First-principles data

Q: What does DFT-PBEsol give for B11 TiAu in P4/nmm?
A: The shear modulus is 70 GPa and the Young's modulus is 185 GPa.

Q: What does DFT-r2SCAN give for Zr6ZnSn in Pm-3?
A: The shear modulus is 55 GPa and the Young's modulus is 140 GPa.

Task: estimate the r²SCAN+rVV10 result for lanthanum aluminum germanide (La2Al2Ge3) in C2/m.
Answer: shear modulus 40 GPa and Young's modulus 101 GPa

Task: estimate the DFT-r2SCAN result for calcium hafnium nitride (CaHf3N4) in P63/mmc.
Answer: shear modulus 153 GPa and Young's modulus 373 GPa

Task: estimate the r²SCAN+U result for B1 F5 Mn1 in C2/c.
Answer: shear modulus 14 GPa and Young's modulus 35 GPa

Task: estimate the r²SCAN+U result for rubidium ozonide in P21/c.
Answer: shear modulus 10 GPa and Young's modulus 25 GPa

Task: estimate the DFT-r2SCAN result for TiAl3-type HfGa3.
Answer: shear modulus 83 GPa and Young's modulus 200 GPa

Q: What does DFT-r2SCAN give for lanthanum niobium germanide (LaNb2Ge2) in I4/mmm?
A: The shear modulus is 52 GPa and the Young's modulus is 136 GPa.

Task: estimate the DFT-PBEsol result for Sb2 Sc3 Se1 in Immm.
Answer: shear modulus 44 GPa and Young's modulus 111 GPa

Task: estimate the DFT-PBEsol result for TaO in Pm-3m.
Answer: shear modulus 180 GPa and Young's modulus 447 GPa

Q: What does DFT-r2SCAN give for B1 S1 Ta2 in P63/mmc?
A: The shear modulus is 130 GPa and the Young's modulus is 320 GPa.

Q: What does r²SCAN+D4 give for S1 Te1 Ti1 in P3m1?
A: The shear modulus is 20 GPa and the Young's modulus is 49 GPa.